r²SCAN+SOC run on Zr5Sb3As in P63/mcm, P substituting for Sb, 1 in 12 (remark: doubtful: it includes the strain energy of another functional's geometry) finished: substitution energy = -0.36 eV
HSE run on MgMo2Si2 in P4/mbm, tetragonal, tungsten at the molybdenum position (WMo), on 1 of 12 sublattice sites finished: substitution energy = 0.74 eV
SCAN+rVV10 run on Mg2ZrTiO6 in P4mm, tetragonal, vanadium at the titanium position, on 1 of 4 sublattice sites (remark: doubtful: it includes the strain energy of another functional's geometry) finished: substitution energy = 2.07 eV
HSE run on vanadium (V) in Im-3m, cubic, substitutional lithium (Li(V)), on 1 of 32 sublattice sites finished: substitution energy = 1.66 eV
HSE run on Ba2Ru7O18 in P-1, triclinic, germanium at the oxygen position (GeO) (site 3 of 9), on 1 of 18 sublattice sites (remark: doubtful: it includes the strain energy of another functional's geometry) finished: substitution energy = 1.61 eV
SCAN+rVV10 run on HfGeSe in P4/nmm, Cl substituting for Se, 1 in 16 (remark: doubtful: it includes the strain energy of another functional's geometry) finished: substitution energy = 0.41 eV
HSE run on ScGaAl4N6 in P3m1, O substituting for N (site 2 of 6), 1 in 24 (remark: doubtful: it includes the strain energy of another functional's geometry) finished: substitution energy = -0.72 eV
LDA run on In7GaAs5Sb3 in Pm, monoclinic, germanium at the arsenic position (GeAs) (site 4 of 5), on 1 of 10 sublattice sites (remark: doubtful: it includes the strain energy of another functional's geometry) finished: substitution energy = 0.93 eV
HSE run on Pt2Cu3 in C2/m, monoclinic, cobalt at the platinum position (CoPt), on 1 of 12 sublattice sites (remark: doubtful: it includes the strain energy of another functional's geometry) finished: substitution energy = -0.12 eV
PET-OMAD-S (machine-learned potential) run on AlB2-type yttrium disilicide, platinum at the silicon position (PtSi), on 1 of 16 sublattice sites finished: substitution energy = -2.81 eV
r²SCAN+rVV10 run on paramelaconite (Cu4O3), chromium at the copper position (CrCu) (2-fold site), on 1 of 16 sublattice sites finished: substitution energy = -0.23 eV
MACE-MPA-0+D3(BJ) (machine-learned potential) run on Sr2Zn2P3 in P-1, triclinic, tin at the phosphorus position (SnP) (4-fold site), on 1 of 12 sublattice sites finished: substitution energy = 1.82 eV
LDA run on gallium(II) sulfide (GaS) in R-3m, rhombohedral, zinc at the sulfur position (ZnS), on 1 of 14 sublattice sites (remark: doubtful: it includes the strain energy of another functional's geometry) finished: substitution energy = 4.00 eV
HSE run on Mg2CdS2Se in Cmc21, orthorhombic, antimony at the magnesium position (SbMg), on 1 of 12 sublattice sites finished: substitution energy = 4.46 eV
LDA run on InGa2AlSb4 in P-42m, Ni substituting for Ga, 1 in 8 (remark: doubtful: it includes the strain energy of another functional's geometry) finished: substitution energy = 1.58 eV
GGA-PBEsol run on MgZn2S2Te in Imm2, orthorhombic, lithium at the magnesium position (LiMg), on 1 of 5 sublattice sites finished: substitution energy = 0.35 eV
r²SCAN run on Cr2Co3Ni3 in Pmmm, orthorhombic, iron at the nickel position (FeNi) (next to 6 Co, 4 Cr and 2 Ni), on 1 of 12 sublattice sites (remark: doubtful: the cells may be in different spin or electronic states, so their differences needn't come from the stated change) finished: substitution energy = 0.69 eV
HSE run on CaAuP in P63/mmc, hexagonal, silicon at the phosphorus position (SiP), on 1 of 8 sublattice sites (remark: doubtful: it includes the strain energy of another functional's geometry) finished: substitution energy = 0.63 eV
r²SCAN+D4 run on BeZn3Se4 in P-43m, Te substituting for Se, 1 in 16 finished: substitution energy = 0.85 eV
GGA-PBEsol run on ZrNi5As in P4/mmm, tetragonal, tin at the arsenic position (SnAs), on 1 of 4 sublattice sites finished: substitution energy = 1.15 eV
GGA-PBEsol run on FrNa2Cu3P2 in R-3m, rhombohedral, rubidium at the francium position (RbFr), on 1 of 4 sublattice sites finished: substitution energy = -0.12 eV
r²SCAN+rVV10 run on Ru3Rh in P63/mmc, hexagonal, manganese at the ruthenium position (MnRu), on 1 of 18 sublattice sites finished: substitution energy = -0.39 eV
GGA-PBEsol run on Ruddlesden-Popper barium orthostannate, ruthenium at the tin position (RuSn), on 1 of 5 sublattice sites finished: substitution energy = 2.57 eV
BEEF-vdW run on MnZnGa2 in P4/mmm, tetragonal, iron at the manganese position (FeMn), on 1 of 8 sublattice sites (remark: doubtful: it includes the strain energy of another functional's geometry) finished: substitution energy = 0.38 eV
r²SCAN+D4 run on Mg3Cd3Se5Te in P3m1, trigonal, arsenic at the selenium position (AsSe) (site 5 of 5), on 1 of 20 sublattice sites finished: substitution energy = 3.00 eV
r²SCAN run on 4H-tin disulfide in P63mc, hexagonal, manganese at the tin position (MnSn), on 1 of 18 sublattice sites (remark: doubtful: it includes the strain energy of another functional's geometry) finished: substitution energy = -0.53 eV
r²SCAN run on W3Mo5 in Pmm2, orthorhombic, niobium at the molybdenum position (NbMo) (site 3 of 5), on 1 of 20 sublattice sites finished: substitution energy = -0.37 eV
GGA-PBEsol run on CsCl-type VRu, molybdenum at the ruthenium position (Mo(Ru)), on 1 of 16 sublattice sites finished: substitution energy = -0.58 eV
r²SCAN+SOC run on Ba7Bi3O2 in I4/mmm, Sn substituting for Bi (9-fold site), 1 in 6 (remark: doubtful: it includes the strain energy of another functional's geometry) finished: substitution energy = 0.42 eV
r²SCAN run on Sr2Cu3O5 in Cmmm, orthorhombic, silver at the strontium position (AgSr), on 1 of 8 sublattice sites finished: substitution energy = 6.34 eV
r²SCAN+SOC run on TiHf2C2N in P3m1, trigonal, selenium at the carbon position (SeC) (next to 3 Hf and 3 Ti), on 1 of 8 sublattice sites (remark: doubtful: it includes the strain energy of another functional's geometry) finished: substitution energy = 1.80 eV
r²SCAN run on SrCu2O2 in I41/amd, Ag substituting for Cu, 1 in 12 finished: substitution energy = 0.59 eV